Computed values

1. AgHg₂AlSe₄ in I4̄2m, no. 121: r²SCAN+rVV10 formation energy from the elements -0.47 eV atom⁻¹
2. Ag₂₄IrP₇Te₃₂ in P1, no. 1: r²SCAN+rVV10 bulk elastic modulus 35 GPa
3. wurtzite GaN in P63mc: DFT-r2SCAN ε∞ (r2SCAN) 5.43; vs experimental value: electronic permittivity 5.35
4. MgCd₃S₄ in P4̄3m, no. 215, Bi on the S site: the study of a defect (r²SCAN+rVV10, along one configuration coordinate) FWHM of the defect emission band at 300 K 0.34 eV, Huang-Rhys factor of the defect 16.5